{"compound": "LaCuIn4", "space_group": "Cmcm", "method": "r2SCAN", "volume per atom [Å³ per atom]": 23.8}
{"compound": "MgB9N", "space_group": "R-3m", "system": "Cu atom occupying a Mg lattice site (CuMg)", "method": "r²SCAN, against HSE06's band edges", "energy of the defect's acceptor level (E_VBM = 0) [eV]": 0.63, "deepest defect transition level, from the nearer of the VBM and CBM [eV]": 0.63, "defect luminescence band maximum [eV]": 1.43, "classical barrier for nonradiative carrier capture [eV]": 1.68}
{"compound": "CrTi5Nb18O36", "space_group": "P3", "method": "r²SCAN+U", "rigidity modulus [GPa]": 77, "Young's modulus of elasticity [GPa]": 200}
{"compound": "Y5HfN6", "space_group": "C2/m", "system": "(131) surface plane", "method": "r2SCAN", "surface energy γ [J m⁻²]": 1.22}
{"compound": "Mg2Co3Si", "space_group": "R-3m", "method": "r2SCAN", "ΔE_f [eV/atom]": -0.20}
{"compound": "Ag2ZnGeTeS3", "space_group": "Cm", "system": "(001) surface", "method": "r²SCAN+rVV10", "surface energy γ [J m⁻²]": 0.55}
{"compound": "CuZnAuSiSe2S2", "space_group": "P21", "method": "r2SCAN", "ΔE_f [eV/atom]": -0.47}
{"compound": "Hf2Ir", "space_group": "Fd-3m", "method": "r2SCAN", "rigidity modulus [GPa]": 53, "Young's modulus of elasticity [GPa]": 143}
{"compound": "ReSi23O48", "space_group": "P1", "method": "r2SCAN", "volume per atom [Å³ per atom]": 23.4}
{"compound": "TaNb3", "space_group": "Fm-3m", "system": "(331) surface plane", "method": "r2SCAN", "electron work function [eV]": 4.21}
{"compound": "Mn2TiO6", "space_group": "P-31m", "method": "r2SCAN", "volume per atom [Å³ per atom]": 9.4}
{"compound": "CuHgInTe3", "space_group": "Cc", "method": "HSE06", "calculated band gap [eV]": 0.60}
{"compound": "HfAs2", "space_group": "Pnma", "system": "(102) surface plane", "method": "r2SCAN", "surface energy γ [J m⁻²]": 1.09}
{"compound": "Sr3Sc4O9", "space_group": "R3", "method": "r²SCAN+rVV10", "rigidity modulus [GPa]": 64, "Young's modulus of elasticity [GPa]": 166}
{"compound": "NaCd2InTe4", "space_group": "I-42m", "method": "r²SCAN+rVV10, harmonic", "softest optical mode frequency at the Γ point (r2SCAN, negative for an unstable mode) [1/cm]": 30, "largest vibrational wavenumber at the Brillouin-zone centre (r2SCAN, LO shift omitted) [1/cm]": 189, "r2SCAN minimum phonon frequency ω_min over cell-doubling modes (< 0 if imaginary) [1/cm]": 23, "r2SCAN most negative phonon frequency (0 if no imaginary modes) [1/cm]": 0, "upper limit of the r2SCAN phonon spectrum [1/cm]": 198, "phonon DOS centroid (r2SCAN) [1/cm]": 107}
{"compound": "LiPd7", "space_group": "Fm-3m", "system": "(111) surface plane", "method": "r2SCAN", "remark": "on the LiPd3 side of (111), with the saddle 0.79 eV below the gas", "r2SCAN H2S(g) dissociative chemisorption barrier [eV]": 0.00}
{"compound": "CuNb8Mo3O30(O2)", "space_group": "P1", "method": "HSE06", "calculated band gap [eV]": 1.62}
{"compound": "K2B2S7", "space_group": "C2/c", "method": "HSE06", "calculated band gap [eV]": 3.75}
{"compound": "Mg7Hg8SnO16", "space_group": "C2/m", "method": "r²SCANh", "ΔE_f [eV/atom]": -1.58}
{"compound": "corundum-type Mg4Ta2O9", "space_group": "P-3c1", "method": "HSE06", "calculated direct gap E_g^dir [eV]": 6.03, "calculated band gap in the presence of spin-orbit coupling [eV]": 5.97, "calculated density [g/cc]": 6.20, "formation energy ΔE_cp relative to the most competing phases [meV per atom]": -28}
{"compound": "MnRuAs2", "space_group": "Pmn21", "method": "r2SCAN", "ΔE_f [eV/atom]": -0.37}
{"compound": "Co7Ni3", "space_group": "Amm2", "system": "double counting: fixed, kelvin: 600", "method": "r²SCAN+DMFT at 600 K with a fixed double counting", "magnetic-ion share of the DMFT DOS at the gap edge where that share is smaller (0 if gapless or if a wide band sets the gap) [%]": 0.00}
{"compound": "Sb3TeS2", "space_group": "P-3m1", "method": "r²SCAN+D4", "bulk modulus [GPa]": 33}
{"compound": "Lu2NiIn2Sn4", "space_group": "Cmmm", "method": "r2SCAN", "calculated density [g/cc]": 8.84, "formation energy ΔE_cp relative to the most competing phases [meV per atom]": 20, "E_coh per atom [eV/atom]": 3.85, "Fermi-level density of states [per eV per atom]": 0.41}